First-principles data

Crystal & Space group & System & Theory & Remark & Result \\
\hline
zinc-blende InAs & F-43m & neutral In vacancy, 32-atom cell & GGA-PBE & doubtful & net spin moment of the cell 0.495 μB; largest spin moment on one atom 0.018 μB \\
strontium copper tellurate & I4/m & substitutional N on the O site (NO) (5-fold site), 8.33% N doping & GGA-PBEsol & doubtful: the moment doesn't fit the electron count, so bands are partly filled on this k-mesh & net spin moment of the cell 1.24 μB; largest spin moment on one atom 0.591 μB \\
InRb$_{3}$S$_{3}$ & C2/m, No. 12 & v$_{Rb}^{0}$ defect (next to 6 S), 28-atom supercell & GGA-PBEsol & - & net spin moment of the cell 0.982 μB; largest spin moment on one atom 0.093 μB \\
InScSi$_{2}$O$_{7}$ & C2, No. 5 & Zn$_{In}$ defect, substituted fraction x = 1/4 & r²SCAN+D3(BJ)-ATM & - & net spin moment of the cell 1 μB; largest spin moment on one atom 0.140 μB \\
CsCu2I3 & Cmcm & neutral I vacancy (4-fold site), 24-atom cell & LDA & doubtful & net spin moment of the cell 0.334 μB; largest spin moment on one atom 0.055 μB \\
ordered Cd$_{0.25}$Zn$_{0.75}$O & P3m1, No. 156 & N$_{O}$ defect (site 1 of 4), doped with 25% nitrogen & WC & doubtful & net spin moment of the cell 0.275 μB; largest spin moment on one atom 0.137 μB \\
LaYAuCuO4 & P-6m2 & Mn substituting for Cu, 1 in 6 & r²SCAN & - & net spin moment of the cell 4 μB; largest spin moment on one atom 3.293 μB \\
hexagonal barium titanium oxide & - & v$_{O}^{0}$ defect (site 2 of 2), 30-atom supercell & GGA-PBE & doubtful: the moment doesn't fit the electron count, so bands are partly filled on this k-mesh & net spin moment of the cell 0.939 μB; largest spin moment on one atom 0.083 μB \\
Zn$_{5}$MgO$_{6}$ & Cm, No. 8 & v$_{Zn}^{0}$ defect (site 2 of 5), 36-atom supercell & PW91 & doubtful: the moment doesn't fit the electron count, so bands are partly filled on this k-mesh & net spin moment of the cell 1.837 μB; largest spin moment on one atom 0.295 μB \\
B$_{4}$SbP$_{3}$ & P$\bar{4}$3m, No. 215 & v$_{P}^{0}$ defect, 32-atom supercell & PBE+D3 & - & net spin moment of the cell 0.917 μB; largest spin moment on one atom 0.074 μB \\
trimagnesium diphosphide (Mg$_{3}$P$_{2}$) & Pn$\bar{3}$m, No. 224 & Se$_{P}$ defect, doped with 6.25% selenium & HSE & doubtful & net spin moment of the cell 0.000 μB; largest spin moment on one atom 0.000 μB \\
AgYCs$_{2}$F$_{6}$ & Fm$\bar{3}$m, No. 225 & Cd$_{Ag}$ defect, substituted fraction x = 1/4 & r²SCAN & - & net spin moment of the cell 1 μB; largest spin moment on one atom 0.226 μB \\
spinel tricobalt tetraoxide & - & Zn$_{Co}$ defect (4-fold site), substituted fraction x = 1/12 & GGA-PBEsol & - & net spin moment of the cell 3 μB; largest spin moment on one atom 2.217 μB \\
LaAgHf2O6 & Pmn21 & N substituting for O (site 3 of 4), 1 in 24 & r²SCAN+D3(BJ)-ATM & - & net spin moment of the cell 1 μB; largest spin moment on one atom 0.444 μB \\
cubic antiperovskite Ba$_{3}$NBi & - & C$_{N}$ defect, doped with 14.3% carbon & GGA-PBEsol & - & net spin moment of the cell 1.006 μB \\
ordered GaSe$_{0.5}$S$_{0.5}$ & P$\bar{3}$m1, No. 164 & Ga$_{Se}^{0}$ defect, 32-atom supercell & PBE+D4 & doubtful: the moment doesn't fit the electron count, so bands are partly filled on this k-mesh & net spin moment of the cell 0.779 μB; largest spin moment on one atom 0.130 μB \\